DFT results

Formula & System & Theory & Remark & Result \\
\hline
oxygen vacancy near the interface of silicon (110) with SiO$_2$ & 0.7 Å into the amorphous SiO2 from interface 1, total charge 0, reaction: Si-Si + H2 → Si-H + H-Si & r²SCAN+rVV10 + transition-state theory with a kT/h prefactor & one path at one site in one model; may include a change elsewhere in the stack; not checked against measurements & log10 of the zero-point-corrected forward rate per second (at 125 °C) -6.4; log10 of the zero-point-corrected forward rate per second (at 400 °C) 1.7; log10 of the zero-point-corrected reverse rate per second (at 125 °C) -15.4; log10 of the zero-point-corrected reverse rate per second (at 400 °C) -3.6 \\
O vacancy in the near-interface region of SiO$_2$ on strained Si$_{0.75}$Ge$_{0.25}$(001) (matched to Si) & 0.9 Å into the Si0.75Ge0.25 from interface 1, total charge 0, reaction: Si-Si + HCl → Si-Cl + H-Si & RPBE + transition-state theory with a kT/h prefactor & one path at one site in one model; an end point may not be fully relaxed; more than one step, with one saddle converged; not checked against measurements & log10 of the zero-point-corrected forward rate per second (at 125 °C) 6.4; log10 of the zero-point-corrected forward rate per second (at 400 °C) 9.3; log10 of the zero-point-corrected reverse rate per second (at 125 °C) -4.2; log10 of the zero-point-corrected reverse rate per second (at 400 °C) 3.0 \\
germanium dangling bond back-bonded to three germanium atoms near the interface of GeO$_2$ with Ge(001) & 0.9 Å into the Ge from interface 1, total charge +1, reaction: Ge-H → bare Ge + H in a nearby bond & HISS + transition-state theory with a kT/h prefactor & one path at one site in one model; a carrier stays in the bands, so the reacting atoms have another charge; not checked against measurements & log10 of the zero-point-corrected forward rate per second (at 125 °C) -15.6; log10 of the zero-point-corrected forward rate per second (at 400 °C) -3.7; log10 of the zero-point-corrected reverse rate per second (at 125 °C) 3.5; log10 of the zero-point-corrected reverse rate per second (at 400 °C) 7.5 \\
V_O near the interfaces of SiO$_2$ on polar-terminated GaN & 6.1 Å into the amorphous SiO2 from interface 1, the Ga face, (0001), of GaN against SiO2, total charge 0, reaction: Si-Si + HF → Si-F + H-Si & RPBE + transition-state theory with a kT/h prefactor & one path at one site in one model; may include a change elsewhere in the stack; not checked against measurements & log10 of the zero-point-corrected forward rate per second (at 125 °C) -0.2; log10 of the zero-point-corrected forward rate per second (at 400 °C) 5.4; log10 of the zero-point-corrected reverse rate per second (at 125 °C) -34.9; log10 of the zero-point-corrected reverse rate per second (at 400 °C) -15.2 \\
Si dangling bond with two Si and one O back bonds near the Si(001)/Al$_2$O$_3$ interface & 0.6 Å into the Si from interface 2, the lower (001) face of Si against Al2O3, total charge 0, reaction: Si-H + HF → Si-F + H2 & HISS + transition-state theory with a kT/h prefactor & one path at one site in one model; r2SCAN's zero-point terms may not suit the hybrids; not checked against measurements & log10 of the zero-point-corrected forward rate per second (at 125 °C) 6.3; log10 of the zero-point-corrected forward rate per second (at 400 °C) 9.2; log10 of the zero-point-corrected reverse rate per second (at 125 °C) -8.7; log10 of the zero-point-corrected reverse rate per second (at 400 °C) 0.3 \\
V_O near the a-HfO$_2$/a-SiO$_2$ interface & 1.4 Å into the amorphous SiO2 from interface 2, total charge +1, reaction: H in the O vacancy → the vacancy + H on a nearby anion & HSE06 + transition-state theory with a kT/h prefactor & one path at one site in one model; an end point may not be fully relaxed; may include a change elsewhere in the stack; more than one step, with one saddle converged; the reactants have a lower arrangement; not checked against measurements & log10 of the zero-point-corrected forward rate per second (at 125 °C) -25.1; log10 of the zero-point-corrected forward rate per second (at 400 °C) -9.3 \\
Si₂Ge≡Ge• centre near the SiO$_2$/relaxed Si$_{0.5}$Ge$_{0.5}$(001) interface & 0.5 Å into the Si0.5Ge0.5 from interface 2, total charge +1, reaction: Ge-H + H in a bond of the channel → bare Ge + H2 & HISS + transition-state theory with a kT/h prefactor & one path at one site in one model; the reactants have a lower arrangement; the same calculation in HSE06 missed its lab check & log10 of the zero-point-corrected forward rate per second (at 125 °C) 0.2; log10 of the zero-point-corrected forward rate per second (at 400 °C) 5.6 \\
•Ga≡As3 defect near the Al$_2$O$_3$/In$_{0.5}$Ga$_{0.5}$As(110) interface & 1.2 Å into the In0.5Ga0.5As from interface 1, the upper (110) face of In0.5Ga0.5As against Al2O3, total charge +1, reaction: Ga-H + H in a bond of the channel → bare Ga + H2 & HISS + transition-state theory with a kT/h prefactor & one path at one site in one model; the bonds that change differ from those named; the reactants have a lower arrangement; not checked against measurements & log10 of the zero-point-corrected forward rate per second (at 125 °C) 2.5; log10 of the zero-point-corrected forward rate per second (at 400 °C) 7.0 \\
ordinary near-interface As–As bond in Al$_2$O$_3$/GaAs(001) (As-terminated substrate) & 1.5 Å into the GaAs from interface 2, the lower As-terminated (001) face of GaAs against Al2O3, total charge +1, reaction: among the atoms of As-H-As, a step that breaks As-H, As-As and O-Al and forms As-As, As-Al and O-H & r²SCAN + transition-state theory with a kT/h prefactor & one path at one site in one model; a more direct path may be much lower; an end point may not be fully relaxed; more than one step, with one saddle converged; not checked against measurements & log10 of the zero-point-corrected forward rate per second (at 125 °C) -16.7; log10 of the zero-point-corrected forward rate per second (at 400 °C) -4.4 \\
O vacancy close to the interface of a HfO$_2$/SiO$_2$ gate stack on Si$_{0.75}$Ge$_{0.25}$(001) biaxially strained to match Si & 0.7 Å into the amorphous SiO2 from interface 1, the upper (001) face of Si0.75Ge0.25 against SiO2, total charge 0, reaction: Si-Si + HF → Si-F + H-Si & r²SCAN + transition-state theory with a kT/h prefactor & one path at one site in one model; not checked against measurements & log10 of the zero-point-corrected forward rate per second (at 125 °C) 1.1; log10 of the zero-point-corrected forward rate per second (at 400 °C) 6.1 \\